{"compound": "In2SSe2 monolayer, α-In2Se3 structure, selenium-indium-sulfur-indium-selenium from the bottom", "system": "uniform polarization reversal at fixed lattice", "method": "HSE06 on r2SCAN+rVV10 geometries", "remark": "not checked against measurements; not at this method's own saddle", "barrier to ferroelectric switching [meV per 5-atom cell]": 119.51}
{"compound": "monolayer Al2O3 in the α-In2Se3 structure", "system": "uniform polarization reversal at fixed lattice", "method": "r2SCAN+rVV10", "remark": "not checked against measurements", "barrier to ferroelectric switching [meV per 5-atom cell]": 96.14}